Simulation summary

low-density amorphous structure of InGaZnO4 at 5.24 grams per cubic centimetre, Ga atom (neighbours O at 1.75, 1.77 and 1.79 Å; nearest metal Zn at 3.19 Å; 2.48 Å from the defect) at an O vacancy (charge +2; the missing O was bonded to 2 In and 1 Ga; nearest metals In at 2.4 Å, Ga at 2.5 Å, In at 2.6 Å, Ga at 3.2 Å and In at 3.4 Å) by DFT-r2SCAN (remark: such values missed their lab check; a learned potential made the glass) → quadrupole coupling C_Q of ⁷¹Ga 61.9 MHz, field-gradient asymmetry η 0.32